{"compound": "α-AlF3(01-12) at its sixfold site", "system": "reaction Al(C2H5)2* + F* → Al vacancy + AlF(C2H5)2(g) at a top Al atom (originally bonded to 6 F), 1.92 nm² cell", "method": "r2SCAN+rVV10", "remark": "not checked against measurements; a state may be metastable", "etch product desorption energy [eV]": 4.08}
{"compound": "fluorine-terminated m-HfO₂(1̄11) with a F surface density of 18.3 nm⁻²", "system": "reaction Hf(THF)2* + 4 F* → Hf vacancy + HfF4(THF)2(g) at a top Hf atom (originally bonded to 6 F; already out on the surface, 6.3 Å from its lattice site), in a rebuilt form of the surface, 1.31 nm² cell", "method": "HSE06-D3(BJ)//r2SCAN+rVV10", "remark": "not checked against measurements; the surface has many rebuilt forms, and lower ones may exist; the surface is metastable, as it has a lower form", "etch product desorption energy [eV]": 3.83}